DFT results

| compound | symmetry | system | method | remark | result |
|---|---|---|---|---|---|
| In$_2$O$_3$ in the amorphous state | - | O atom (bonded to 4 In; 3.66 Å from the defect) at an O vacancy holding two H (charge 0; as two H on metals; the missing O was bonded to 4 In; nearest metals In at 2.1 Å, In at 2.4 Å, In at 2.7 Å, In at 2.8 Å and In at 3.5 Å) | HSE06 on r2SCAN geometries | such values missed their lab check; a learned potential made the glass; includes a lasting rearrangement of the glass | quadrupole coupling C_Q of ¹⁷O -3.37 MHz |
| a-InGaZnO$_4$ (low density, 5.53 g/cc) | - | In atom (bonded to 5 O; 3.28 Å from the defect) at an O vacancy holding one H (charge -1; as H on metal; the missing O was bonded to 2 In and 1 Zn; nearest metals Zn at 1.7 Å, In at 1.7 Å, In at 2.3 Å, Zn at 3.2 Å and In at 3.3 Å) | LAK on r2SCAN geometries | such values missed their lab check, which had only other elements; a learned potential made the glass; metals trap two of the electrons, and in HSE06 such forms are almost never as stable as charge +1 | quadrupole coupling C_Q of ¹¹⁵In -398 MHz |
| α-Al2O3 | R-3c | Be on Al's site | DD-RSH-CAM | this charge state isn't settled | distance from the Be atom to its nearest neighbour, O (charge -1) 1.61 Å; displacement of the Be atom from the lattice site (charge -1) 0.68 Å |
| bare RuAl(110) | - | N atom (in C5H16NSi2; bonded to H and 2 Si, and to Ru of the surface) of reacted SiMe3(NHSiMe3) (split into C5H16NSi2 (on Ru) and CH3 (on Ru)), coverage 1.00 per nm² | RPBE ΔSCF on r2SCAN+rVV10 geometries | its lab check passed, but had no case like this; other products may be lower | core-level N 1s binding energy (from the Fermi level, calibrated to one measured line) 397.99 eV |
| Al3Zr | I4/mmm | 0.2 at.% excess Zr, D023 structure | PBEsol + transition-state theory with r2SCAN vibrations | the same calculation in r2SCAN missed its lab check on diffusion in compounds; may not be converged with the cell's size; a lower path may exist | Arrhenius activation energy at 300 °C of the net-transport (not tracer) diffusivity of whole formula units (along c) 3.36 eV; log10 of the net-transport (not tracer) diffusivity of whole formula units in cm²/s at 100 °C (along c) -47.9; log10 of the net-transport (not tracer) diffusivity of whole formula units in cm²/s at 300 °C (along c) -32.1; log10 of the net-transport (not tracer) diffusivity of whole formula units in cm²/s at 400 °C (along c) -27.7 |
| [Sb(OH)$_4$(H$_2$O)$_2$]⁺(aq) | - | distorted octahedron, spin multiplicity 1 | B3LYP-D4/C-PCM with no outer waters | - | O-H bond length of the most positive H 0.976 Å; zero-point energy 271.0 kJ/mol; coordination number of Sb 6 |
| amorphous HfO$_2$ with 6.7 OH/nm² | - | reaction C3H7Cl2OSi* + H2O → C3H8Cl2OSi + OH* at a full inhibitor layer of trichloro(propyl)silane (bound by Si(nPr)Cl3 + H* → SiC3H7Cl2* + HCl; 2.5 per nm²), supercell area of 1.19 nm² | r2SCAN+rVV10 | one patch of a glass that a learned potential made | zero-point correction to the transition-state energy (relative to the separated reactants) 0.04 eV |
| a-In–Ga–Zn–O with cation ratio In:Ga:Zn = 1:1:2 | - | O atom (bonded to 2 In and 1 Ga; 3.53 Å from the defect) at interstitial H (charge -1; as a hydroxyl; nearest metals In at 2.5 Å, In at 2.6 Å, In at 2.8 Å, Zn at 2.8 Å and Ga at 3.0 Å) | HSE06 on r2SCAN geometries | such values missed their lab check; a learned potential made the glass; metals trap two of the electrons, and in HSE06 such forms are almost never as stable as charge +1; includes a lasting rearrangement of the glass | quadrupole coupling C_Q of ¹⁷O 4.28 MHz |
| the aqueous oxidation of the Ge-Si bond of GeH(GeH3)(SiH3)-SiH3 (a cluster model of SiGe) by H2O2 | - | 3 further explicit waters, etchant at 1 mol/L, multistep oxidation | PBE0-D3(BJ)/SMD//B3LYP-D4 | this method missed its lab check; the change with temperature is unreliable; ωB97M-V's barriers for Ge and SiGe are far above those from measured etch rates | log10 of the Eyring rate per bond in s⁻¹ (80 °C, 1 mol/L of etchant) -6.9 |
| amorphous Ga-Zn oxide (Ga:Zn = 1:5) | - | O atom (bonded to 1 Ga and 3 Zn; to 1 Ga and 2 Zn without the defect; 3.06 Å from the defect) at interstitial H (charge -1; as a hydroxyl; nearest metals Zn at 2.5 Å, Zn at 2.6 Å, Zn at 2.7 Å, Zn at 3.0 Å and Zn at 3.0 Å) | DFT-r2SCAN | such values missed their lab check; a learned potential made the glass; it may ionize in a larger cell; metals trap two of the electrons, and in HSE06 such forms are almost never as stable as charge +1 | quadrupole coupling C_Q of ¹⁷O -2.64 MHz; field-gradient asymmetry η 0.26 |
| delta-AuSn | P63/mmc | - | DFT-PBEsol | not checked against measurements | Fermi surface area summed over both spins 27.9 Å⁻²; mean Fermi velocity 12.1 ×10⁵ m/s; density of states at the Fermi level 0.335 states/(eV atom) |
| interstitial hydrogen in amorphous gallium zinc oxide (Ga:Zn = 1:1) | - | simulation cell of 162 atoms, sample ID 1 | HSE06 (relaxed in HSE06) | a learned potential made the glass; not checked against measurements; the RPA puts such levels lower in energy | transition level below conduction band (+1/-1, between each charge's most stable site, counting only the hydride at -1) -0.10 eV; transition level below conduction band (+1/-1, between each charge's most stable site) -0.10 eV |
| a-In–Ga–Zn–O with cation ratio In:Ga:Zn = 4:1:1 | - | O atom (neighbours Zn at 1.93 Å (which has 4 O), Zn at 1.95 Å (5 O), In at 2.08 Å (5 O); 2.64 Å from the defect) at interstitial H (charge -1; as H on metal; nearest metals In at 1.8 Å, In at 1.9 Å, Zn at 3.1 Å, In at 3.3 Å and Ga at 3.3 Å) | DFT-r2SCAN | not checked against measurements; a learned potential made the glass; usually not the lowest form at this charge; without the cell's charged background, about 0.2 eV higher per unit of positive charge; with the core hole its sign may differ | initial-state O 1s binding-energy shift (relative to its element's mean in the defect-free film) -0.83 eV; initial-state O 1s binding-energy shift (relative to the same atom without the defect) -0.51 eV |
| palladium silicide (Pd$_2$Si) | P-62m | Si lattice sites left vacant at random, concentration 17% on the silicon sublattice, 5.8 per 100 sites overall, frozen ions, orientationally averaged | PBEsol + Kubo-Greenwood | not checked against measurements; part may come from the host's own distortion; many defects may have changed form on relaxing; a cell changed shape, which a film might not allow | residual resistivity 72.2 μΩ cm; residual resistivity per defect concentration 12 μΩ cm per % of sites |
| Al3Sc | - | A step (close-packed, with a square microfacet) on the (111) surface, L12 structure, unreconstructed, one layer high, from the vicinal (112) surface with terraces 6.7 Å wide, second lowest-energy edge termination in PBEsol at midway chemical potentials, whose least coordinated atom is Al with 7 neighbours, with 0.33 fewer Sc atoms per period than the crystal and its terraces would have | DFT-PBEsol | the same calculation in r2SCAN+rVV10 missed its lab check | step formation energy per period (chemical potentials midway between the pure elements' limits) 837 meV; step formation energy per length (chemical potentials midway between the pure elements' limits) 145.3 meV/Å; step formation energy per period (Al-rich, at pure Al's chemical potential) 524 meV; step formation energy per period (Sc-rich, at pure Sc's chemical potential) 1151 meV |
| dipolar dissociation (DD) channel e⁻ + PO$_2$Br → Br⁻ + [PO$_2$]⁺ + e⁻ (gas phase) | - | - | CCSD(T)//ωB97X-D3(BJ) | not checked against measurements | thermochemical threshold energy at 0 K 10.21 eV |